| crystal | space group | system | theory | remark | formation energy E_f [eV] |
|---|---|---|---|---|---|
| intermetallic NbFe2Pd | P4/mmm, #123 | neutral iron on the niobium site, 32-atom supercell, referenced to the pure elements | GGA-PBEsol | - | 1.18 |
| calcium copper silicide CaCu11Si | P-1, #2 | neutral hydrogen at an interstitial site, 26-atom supercell, referenced to the pure elements | LDA | doubtful: it includes the strain energy of another functional's geometry | -0.53 |
| strontium magnesium indium germanide Sr2Mg4InGe3 | P-4m2, #115 | neutral germanium-site vacancy (4-fold site), 30-atom supercell, referenced to the pure elements | PET-OMAD-S (machine-learned potential) | - | 1.29 |
| strontium calcium antimonide Sr3Ca2Sb3 | P63/mcm, #193 | neutral oxygen at an interstitial site, 32-atom supercell, referenced to the pure elements | MACE-MPA-0 (machine-learned potential) | - | -5.34 |